AlCoNa2O4 in #13 | r²SCAN | cell volume per atom: 9.3 Å^3/atom